Calculations on TlTaO2I2 [P4/mmm] with r2SCAN+rVV10 yield an average volume per atom of 25.2 Å3/atom.
Calculations on Mg₂BN₅ [R-3m, rhombohedral] with r²SCAN yield an average volume per atom of 11.8 Å3/atom.